Calculated properties

r2SCAN run on LaPd3Al2 intermetallic in P6/mmm, hexagonal finished: bandwidth of hyperbolic dispersion = 0.00 eV, mean imaginary part of the interband dielectric function from 800 to 2500 nm = 28
r2SCAN run on Y4Rh2Ag intermetallic in R-3m, rhombohedral finished: bandwidth of hyperbolic dispersion = 0.00 eV, mean imaginary part of the interband dielectric function from 800 to 2500 nm = 25
r2SCAN run on Sr2Mg12Al7 in P-3 finished: bandwidth of hyperbolic dispersion = 0.00 eV, mean imaginary part of the interband dielectric function from 800 to 2500 nm = 46
r2SCAN+rVV10 run on Pd2PtBi6 intermetallic in P-31m, trigonal finished: bandwidth of hyperbolic dispersion = 0.00 eV, mean imaginary part of the interband dielectric function from 800 to 2500 nm = 60
r2SCAN run on La2Pt2Zn3 intermetallic in C2/m, monoclinic finished: bandwidth of hyperbolic dispersion = 0.00 eV, mean imaginary part of the interband dielectric function from 800 to 2500 nm = 35
r2SCAN run on Sc2Ag3Sn3 intermetallic in Pmmm, orthorhombic finished: bandwidth of hyperbolic dispersion = 0.00 eV, mean imaginary part of the interband dielectric function from 800 to 2500 nm = 44
r2SCAN run on Ag3Br2S2 in C2/m, monoclinic finished: bandwidth of hyperbolic dispersion = 0.34 eV, mean imaginary part of the interband dielectric function from 800 to 2500 nm = 5.9
r2SCAN run on Sr3Ag2Ga4 intermetallic in C2/m, monoclinic finished: bandwidth of hyperbolic dispersion = 0.00 eV, mean imaginary part of the interband dielectric function from 800 to 2500 nm = 34